Task: estimate the SevenNet-l3i5+D3(BJ) (machine-learned potential) result for Ba3In3Ge2SbO14 [P321] (remark: without LO-TO splitting).
Answer: top optical phonon 748 cm-1

Q: What does SevenNet-l3i5 (machine-learned potential) give for CoAuS2 [No. 166] (remark: without LO-TO splitting)?
A: The top optical phonon is 451 cm-1.

Q: What does rVV10 give for ReMoS3Se [No. 156] (remark: without LO-TO splitting)?
A: The top optical phonon is 433 cm-1.

Task: estimate the hybrid DFT (HSE06) result for AlIn2NAs2 [No. 119] (remark: without LO-TO splitting).
Answer: top optical phonon 443 cm-1